Calculated properties

Crystal, Symmetry, Case, Theory, Remark, Result
zirconium at the Σ7 (321)[-111] symmetric tilt grain boundary in fcc rhodium, -, "Rh substitutional site, 1.9 Å off the boundary plane, 1 solute/0.81 nm²", r²SCAN, this method missed its lab check, segregation energy from a substitutional site in bulk Rh (negative if bound) -0.41 eV
single H atom inserted into amorphous Ta50Si20N30, -, averaged over the simulated samples, r2SCAN on a learned potential's geometries, "a learned potential made the glass; too high, as those sites weren't relaxed in DFT", median energy of its other sites above the most stable 0.91 eV
monoclinic HfO2, P21/c, "Sn on Hf's site next to Ta on Hf's site, charge 0, spin 1/2, about C1 symmetry, nucleus: O with 2 Hf at 2.02 to 2.10 Å and 1 Sn at 2.08 Å, 2.08 Å from the atom with the most spin", HSE06, this charge is never the stable one, principal ¹⁷O hyperfine value (smallest in size) -58.3 MHz; principal ¹⁷O hyperfine value (middle in size) -58.6 MHz; principal ¹⁷O hyperfine value (largest in size) -86.6 MHz; core-polarization part of the isotropic ¹⁷O hyperfine coupling 6.76 MHz
C substituting for Si close to the interface between SiO2 and 4H-SiC(1-100), -, "0.3 Å deep in the 4H-SiC at interface 2, bonded to 3 C atoms and 1 O atoms", HISS, one site in one model; the same calculation in HSE06 missed its lab check, effective correlation energy U (charge 0) 3.35 eV; effective correlation energy U (charge -1) 0.09 eV
gaseous SbFBr, -, name: bromofluoroantimony, binary-encounter-Bethe (BEB) theory on Hartree-Fock orbitals with an ωB97M-V threshold, this method missed its lab check, peak total electron-impact ionization cross section 8.77 Å²
a free-standing (-111) film of 6 cation layers cut from monoclinic (P21/c) HfO2, -, "2×1 cell, bare, doped with 2 La for Hf and 1 O vacancy per 87 Å² cell, dopants in the second cation layer", one-shot HSE06 on r2SCAN+rVV10 orbitals and geometries, not checked against measurements; the k-mesh can miss a band edge, ionisation energy (face near the dopants) 7.42 eV; ionisation energy (far face) 7.59 eV; electron affinity (face near the dopants) 2.59 eV; electron affinity (far face) 2.76 eV; calculated band gap (counting any surface states) 4.83 eV
combined attack of HF and H3O⁺ on a GeH2(SiH3)-SiH3 cluster representing SiGe with Ge–Si bond rupture in aqueous medium, -, "3 additional explicit solvent waters, etchant standard state 1 mol/L, etchant pieces together from the start, dissociative", r2SCAN-D4/SMD//B3LYP-D4, this method missed its lab check; ωB97M-V's barriers for Ge and SiGe are far above those from measured etch rates, "Gibbs energy barrier at 25 °C (largest rise from the reactants or any minimum reached first) 178.3 kJ/mol; log10 of the Eyring rate per bond in s⁻¹ (25 °C, 1 mol/L of preassociated etchant) -18.4"
acid-hydrolytic rupture of the Si–N linkage of SiF3-NHSiH3 (a molecular model of silicon nitride) by H3O⁺ in aqueous media, -, "6 extra explicit H2O, [etchant] = 1 M, associative pathway", ωB97M-V/SMD//B3LYP-D4, this method missed its lab check; ωB97M-V's Si-N barriers are far below those from measured etch rates, gas-phase electronic part of the Gibbs energy barrier at 25 °C -13.1 kJ/mol; continuum solvation part of the Gibbs energy barrier at 25 °C -15.1 kJ/mol; zero-point part of the Gibbs energy barrier at 25 °C 9.6 kJ/mol; thermal enthalpy part of the Gibbs energy barrier at 25 °C -0.9 kJ/mol; entropic (-TΔS) part of the Gibbs energy barrier at 25 °C 55.1 kJ/mol
copper, "Fm-3m, No. 225", "random distribution of Mg on the Cu sublattice, 12.0 defects per 100 lattice sites", PBEsol, -, "root-mean-square displacement of the atoms from their lattice sites 0.10 Å; largest principal strain against the perfect crystal at equal volume (in any cell, uncertain by up to 2 points) 0.4 %"
N_O near the a-HfO2/a-InGaZn4O7 interface, -, "a-InGaZn4O7 side, 6.5 Å from interface 2, local coordination 1 Ga + 1 In + 2 Zn", r²SCAN, one site in one model; includes a wider rearrangement of the stack; not converged with the cell's size; an unsure charge correction; the same calculation in HSE06 missed its lab check, effective correlation energy U (charge +4) -0.49 eV; effective correlation energy U (charge +3) 0.09 eV; effective correlation energy U (charge +2) 0.27 eV
product complex of the gas-phase protolysis Rh(EtCp)(chd) + HI → Rh(chd)I + EtCpH, -, "singlet; EtCpH: 1-ethylcyclopentadiene, chd: 1,3-cyclohexadiene", ωB97M-V//ωB97X-D3(BJ), not checked against measurements, enthalpy at 298 K relative to the separated reactants -47.6 kJ/mol
diffusion of the pair of substitutional Cl and a vacancy on Al sites along the Σ5 (310)[001] symmetric tilt grain boundary in CsCl-type RhAl, -, -, r²SCAN, not checked against measurements, "migration barrier (along [001]) 1.74 eV; migration barrier (along [1-30]) 4.80 eV; migration barrier in the easiest direction minus the bulk's -0.55 eV; migration barrier in the easiest direction minus the bulk's, plus the segregation energy -3.16 eV"
platinum dialuminide, "Fm-3m, No. 225", "vacancy-mediated lanthanum diffusion, occupying the Al lattice site, associated with a missing Al atom", r²SCAN, -, Bader charge of La (in the lowest state) 1.52 e; magnetic moment of La (in the lowest state) 0 μB; relaxation volume (in the lowest state) 2.1 Å³; shortest La-Pt distance (in the lowest state) 2.80 Å; shortest La-Al distance (in the lowest state) 3.21 Å
"BaTiO3 in the perovskite structure with 2 La and 2 Ga substituting for Ba and Ti, respectively, per 8 f.u.", -, "one special quasirandom structure, stress-free, monoclinic Cm", PBEsol, not checked against measurements, "lowest zone-center optical phonon (40-atom cell, no LO-TO splitting) 65 cm-1; highest zone-center optical phonon (40-atom cell, no LO-TO splitting) 782 cm-1"
"TaCl5* → TaCl4* + Cl* on I-precovered, Al-terminated Al3Ta(110) (4.3 I/nm²)", -, periodic surface cell of 1.4 square nanometres, optB88-vdW//rev-vdW-DF2, "this method puts whole depositions too far uphill; the layer rearranges into a higher form than its reference, and a lower one may exist; an adsorbed state may be short-lived", reaction energy (each species adsorbed separately) 0.13 eV
S substituting for Cu at the Σ5 (310)[001] symmetric tilt grain boundary in θ-CuAl2, -, 2.2 at/nm² of solute, LAK + Landauer transport, the same calculation in r2SCAN missed its lab check on pure metals' clean boundaries; may include another fault beside the boundary; the solute changed the boundary's structure; may not be converged, specific resistance added to the clean boundary's 0.333 fΩ m²; specific resistance 0.857 fΩ m²; mean electron reflection probability 43.7 %; Landauer conductance per area 0.5105 ×10¹⁵ S/m²
SiH2SiH(ads) → SiH2(ads) + SiH(ads) on mixed-terminated (Co/Si) CoSi2(110), -, -, RPBE//rev-vdW-DF2, "the barrier may be far too high, as the path may not begin at the reactant's lowest pose; no saddle, as the path falls straight to the products", energy of the proposed path's top above the adsorbed reactant 0.72 eV
monoclinic ZrO2(-111) hydroxylated to 4.5 bridged OH groups/nm², -, "C atom (in C6H16HfN2; bonded to 3 H and N; one of 2 alike) of the adsorbed product of the step O-H* + O-Hf(NEtMe)3* → (O)2Hf(NEtMe)2* + HNEtMe (earlier: Hf(NEtMe)4 binds at O-H and loses NEtMe as HNEtMe), coverage 0.75 × 10¹⁴ cm⁻²", r2SCAN+rVV10, the product may have lower forms, shortest bond length C-H 1.09 Å; longest bond length C-H 1.10 Å; bond length C-N 1.46 Å; height above the adsorbate-free surface's top heavy atom 2.5 Å
4H-carborundum, -, "defect pair of magnesium substituting for silicon and titanium substituting for silicon, 4H polytype, charge -2, C1 symmetry, local vibrational mode: the 2nd highest of 5, mostly of atoms other than the defect's Mg, in a phonon gap", HSE06 at r2SCAN's lattice, "its lab check passed, but had no case like this", harmonic wavenumber 706 cm-1
Pt(111)-(2×2) with 0.25 ML of O in fcc sites, -, "Pt atom (in C9H15Pt; bonded to 8 C) of the adsorbed product of the step Pt(MeCp)Me3 → C9H15Pt* + H* (Pt(MeCp)Me3 dissociates at a C-H bond of the ring's methyl), coverage 0.94 × 10¹⁴ cm⁻²", r2SCAN+rVV10, the program warned about the relaxation's electronic state; the product may have lower forms, shortest bond length Pt-C 2.05 Å; longest bond length Pt-C 2.48 Å; height above the adsorbate-free surface's top heavy atom 3.5 Å
addition reaction RuO4 + HF → RuO3(OH)F in the gas phase, -, -, CCSD(T)//ωB97X-D3(BJ), "not checked against measurements; its basis overbinds saddles with such heavy atoms, so the barrier is probably too low", "activation enthalpy at 298 K (from separated reactants, singlet path) 106.0 kJ/mol"
Ta, Im-3m, Rh migration by the interstitial mechanism, r²SCAN, -, Bader charge of Rh (at the transition state) -1.64 e; magnetic moment of Rh (at the transition state) 0 μB; relaxation volume (at the transition state) 22.7 Å³; shortest Rh-Ta distance (at the transition state) 2.33 Å
GaAs, F-43m, "Sb on As's site at the Ga core of the perfect 60° dislocation, Burgers vector 1/2⟨110⟩, line along ⟨110⟩, glide plane (111), core structure: glide set, with a 5/7 ring and a single period, one defect per 16.0 Å of line", r²SCAN, -, "distance from Sb to its nearest atom (at the core, charge 0) 2.61 Å; Löwdin charge of Sb (at the core, charge 0) 0.19 e; distance of its best site from the core's centre (charge 0) 3.3 Å; excess Voronoi volume of its best site in the clean core (charge 0) 15.2 %"
alpha-cristobalite SiO2 (101) surface carrying 4.9 × 10¹⁴ single silanols/cm², -, "band of the bend of OH bonded to Zr (2 modes per cell) at the reacting site before the step Zr-O-H* + Hf(NMe2)4 → Zr-O-Hf(NMe2)3* + HNMe2 (earlier: ZrCl4 binds at O-H and loses Cl as HCl, then H2O replaces the grafted group's Cl with OH, releasing HCl (three times)), slab model with a cell area of 1.6 nm²", r2SCAN+rVV10, "such values missed their lab check in r2SCAN+rVV10; less sure, as it couples to atoms that were held", harmonic wavenumber (intensity-weighted mean) 634 cm-1; harmonic wavenumber with D in place of H 473 cm-1
zinc-blende InP, F-43m, "Mg on In's site next to Si on In's site, in its lowest form at each charge", HSE06, -, "relaxation volume (charge 0) -19.9 Å³; slope of the formation energy with tensile biaxial strain in the (001) plane (charge 0, minimum over orientations) 70 meV/%; slope of the formation energy with tensile biaxial strain in the (001) plane (charge 0, maximum over orientations) 84 meV/%; slope of the formation energy with tensile strain under uniaxial stress along [110] (charge 0, minimum over orientations) 31 meV/%; slope of the formation energy with tensile strain under uniaxial stress along [110] (charge 0, maximum over orientations) 42 meV/%"
Si–O bond cleavage in Si(OH)2F-OSi(OH)3 (a cluster model of SiO2) by HF in aqueous solution, -, "etchant 1 mol dm⁻³, 1 additional explicit solvent water, associative mechanism", LC-ωPBE-D3(BJ)/SMD//B3LYP-D4, this method missed its lab check, "Gibbs energy barrier at 25 °C (largest rise from the reactants or any minimum reached first) 58.4 kJ/mol; log10 of the Eyring rate per bond in s⁻¹ (25 °C, 1 mol/L of etchant) 2.6"
AlTiN2, "I4_1/amd, No. 141", "indium substituting for aluminum, atomically ordered alloy", r²SCAN, not checked against measurements, solution energy (against bulk In and bulk Al) 4.60 eV
Zr_Ni substitutional defect in amorphous Ni50Zr50, -, site-averaged, RPBE on r2SCAN geometries, not checked against measurements; a learned potential made the glass; only 1 site gave a value; sites were chosen for an easy hop of the host's atom, binding energy to a neighbouring Ni vacancy (positive if they attract) 0.05 eV; barrier to hop into a neighbouring Ni vacancy 0.07 eV
adlayer of CO on Al-terminated D023-ZrAl3(110), -, periodic surface cell of 1.47 square nanometres, RPBE//rev-vdW-DF2, "not checked against measurements; at best metastable in rev-vdW-DF2; a forced packing, past saturation", mean adsorption energy per adsorbate (negative if bound) (14.3 per nm²) 0.01 eV; mean adsorption energy per adsorbate (negative if bound) (16.3 per nm²) 0.20 eV
niobium disilicide, "P6_222, No. 180", "nickel substituting for niobium, rich limits from the elemental reference phases or the onset of spontaneous vacancy formation, neglecting secondary compound phases", PBEsol on r2SCAN geometries, not checked against measurements, "solution energy (Nb-rich, Ni from bulk Ni) 2.32 eV; solution energy (Si-rich, Ni from bulk Ni) 0.34 eV"
initially adsorbate-free W(110) slab with H added at an areal density of 10.6 nm⁻², -, "recoil ejection of W from the surface, outward normal kick, W site with 10 W-W and 3 W-H bonds to the surface, 1.06 Å down from the uppermost atom, 0.85 nm² surface cell at 0 K", r²SCAN, this method missed its lab check on differences between elements' cohesive energies; the free atom's calculated spin isn't the real one's, frozen-atom removal energy (to take neutral W far away with every atom frozen) 10.28 eV
a shorted capacitor of polar (Pca21) Hf0.5Zr0.5O2 (001) between W(110) electrodes, -, "8 cation planes thick, ordered alloy, bcc W strained to fit the film, abrupt single-domain model, polarization counted from cubic fluorite, with Ti in place of the metal of the electrode's first plane at its top interface", PBEsol on r2SCAN+rVV10 geometries, "not checked against measurements; a band edge is near the Fermi level in r2SCAN+rVV10, so carriers may spill into the film; electrons in the film probably pin an interface's barrier; such voltages were far off in lab checks, mostly with the wrong sign", "built-in voltage (top electron barrier minus bottom, at zero displacement field) -0.87 V"